Computed values

Cu5NiSn2 in Amm2 by PET-OMat-S (machine-learned potential) -> energy of formation -0.03 eV per atom
Ti2RuFeO6 in R3, at 3 GPa by DFT (PBEsol) -> calculated smallest direct gap 0.609 eV